## a-InGaZnO (In:Ga:Zn = 4:1:1), O atom (neighbours Ga at 1.96 Å (which has 4 O), In at 2.11 Å (5 O), In at 2.16 Å (5 O), In at 2.65 Å (6 O); 1.96 Å from the defect) at an O vacancy (charge +2; the missing O was bonded to 3 In and 1 Ga; nearest metals In at 2.2 Å, In at 2.3 Å, In at 2.4 Å, Ga at 2.4 Å and In at 3.1 Å)
r²SCAN with a full core hole results
remark: such values missed their lab check; a learned potential made the glass
O K-edge absorption onset shift relative to the same atom without the defect: -0.42 eV
change in oxygen K-edge X-ray absorption centroid energy from that of the same atom without the defect: -0.39 eV

## gaseous Mo(MeCp), name: (methylcyclopentadienyl)molybdenum
r²SCAN-D4//ωB97X-D3(BJ) results
vertical IE: 6.06 eV
ionization energy (adiabatic): 5.72 eV

## a-In-Zn-O (In:Zn = 1:5) containing an H_i defect, average over sites
HSE06 (relaxed in HSE06) + transition-state theory with r²SCAN prefactors results
remark: a learned potential made the glass; not checked against measurements; in r2SCAN it would probably ionise first at some sites; a larger cell would probably lower r2SCAN's barrier at some sites
log10 k_hop(100 °C) in s⁻¹, minimum-E_a H migration between metal cations, defect charge -1: 0.2
log10 k_hop(250 °C) in s⁻¹, minimum-E_a H migration between metal cations, defect charge -1: 3.9
log10 k_hop(400 °C) in s⁻¹, minimum-E_a H migration between metal cations, defect charge -1: 6.0

## hydrogenated amorphous SiC with 42 atomic percent hydrogen (simulated as Si40C44H60), reaction Si-Si + HCl → Si-Cl + H-Si of one molecule with one Si-Si bond, at one 2.4 Å bond picked as typical, with the attacked Si bonded to 1 H, 1 C and 2 Si, and the leaving Si to 3 C and 1 Si at angles of 89°, 111° and 119° to the bond, in the product
r²SCAN+rVV10 results
remark: the glass is a bond-switching model
Si···Si separation between the attacked centre and the departing atom: 3.46 angstrom
internuclear distance r between the attacked silicon and the chlorine of the attacking molecule: 2.09 angstrom
distance between the attacking molecule's chlorine and the transferring hydrogen: 2.60 angstrom
Si(leaving)–H(transferred) distance: 1.50 angstrom

## gas-phase ion-pair formation e⁻ + CH2(SiMe3)2 → (CH3)2SiCH2Si(CH3)3⁺ (rearranged) + CH3⁻ + e⁻, parent molecule: bis(trimethylsilyl)methane
PBE0-D3(BJ)//ωB97X-D3(BJ) results
remark: not checked against measurements
0 K thermochemical threshold energy: 9.49 eV

## Au [Fm-3m], substitutional In on the Au site at the maximum of the generalized stacking fault energy (GSFE) curve for 1/6[11-2] slip on the (111) plane
r²SCAN results
net atomic charge of In from Bader analysis, site nearest the fault plane: 0.96 e
nearest-neighbor distance of In on the site nearest the fault plane: 2.861 angstrom
Q_Bader(In), far from the fault: 0.98 e
nearest-neighbor distance of In far from the fault: 2.922 angstrom
relaxation volume Ω_rel in the bulk-like region distant from the fault: 3.1 Å³

## a-HfO2 slab with 6.7 surface OH per nm², reaction AsH3 → AsH2* + H* (with the H going to the surface's O), 1.19 nm² of surface per supercell
r²SCAN+rVV10 results
remark: this method missed its lab check on barriers; one patch of a glass that a learned potential made; other bonds change too
activation energy from the adsorbed state: 0.75 eV
energy of the transition state with respect to the separated reactants: 0.22 eV

## Si0.5Ge0.5(100)-(2×1) with the dangling bond of each dimer atom saturated by one H, reaction Ge-H* + PH3 → Ge-PH2* + H2, 1.22 nm² of surface per supercell
r²SCAN+rVV10 results
remark: one random arrangement of the alloy
product-state length of the newly formed P–Ge bond: 2.33 angstrom

## bare Rh(111), reaction MoO2Cl* → MoO2* + Cl* (further dissociation; following MoO2Cl2 → MoO2Cl* + Cl*; the grafted Mo is bonded to three Rh of the surface), 0.99 nm² cell
transition-state theory on r²SCAN+rVV10 results
remark: not checked against measurements; r2SCAN+rVV10's magnetism here may be an artefact
log₁₀ of the first-order rate constant for barrier crossing at 100 °C, in s⁻¹: 5.4
log₁₀ of the first-order rate constant for barrier crossing at 200 °C, in s⁻¹: 7.0
log₁₀ of the first-order rate constant for barrier crossing at 300 °C, in s⁻¹: 8.0
log₁₀ of the first-order rate constant for barrier crossing at 400 °C, in s⁻¹: 8.7

## reaction Ir(acac)* + H* → Ir* + Hacac* on Al/Ir-terminated IrAl(110), Hacac: acetylacetone (enol), acac: acetylacetonate
harmonic transition-state theory on RPBE//rev-vdW-DF2 results
log10 of the site-normalized forward rate constant in s⁻¹ at unit coverages, 200 °C: -3.4
log10 of the site-normalized forward rate constant in s⁻¹ at unit coverages, 300 °C: -0.5
log10 of the site-normalized forward rate constant in s⁻¹ at unit coverages, 400 °C: 1.5
log10(k_rev/s⁻¹) at 300 °C, per site at unit coverages: 6.3

## gas-phase ion-pair formation e⁻ + AlF3(NHMe2) → AlF3⁻ + HNMe2⁺ + e⁻
r²SCAN-D4//ωB97X-D3(BJ) results
remark: not checked against measurements
0 K thermochemical threshold energy: 8.83 eV

## gaseous GaMeI, name: iodo(methyl)gallium
CCSD(T)//ωB97X-D3(BJ) results
remark: not checked against measurements
vertical IE: 7.63 eV
ionization energy (adiabatic): 6.69 eV
adiabatic EA: 2.14 eV